Computed values

r2SCAN+rVV10//rev-vdW-DF2 predicts that an adlayer of PhMe on Mo(110) (1.75 nm² cell) (remark: not checked against measurements; a forced packing, past saturation) has an average E_ads at 2.9 adsorbates/nm², negative for exothermic adsorption of -2.09 eV.
rev-vdW-DF2 gives an adlayer of CH3 on Ru(0001) (1.02 nm² cell) an average E_ads at 8.8 adsorbates/nm², negative for exothermic adsorption of -2.11 eV, an average E_ads at 9.8 adsorbates/nm², negative for exothermic adsorption of -1.96 eV and an average E_ads at 11.8 adsorbates/nm², negative for exothermic adsorption of -1.63 eV.
r2SCAN+rVV10//rev-vdW-DF2 predicts that NH3 adlayer/MoSi2(10-11) (hexagonal phase, Si-terminated) (1.07 nm² cell) (remark: not checked against measurements; at best metastable in rev-vdW-DF2) has an average E_ads at 3.7 adsorbates/nm², negative for exothermic adsorption of -0.60 eV.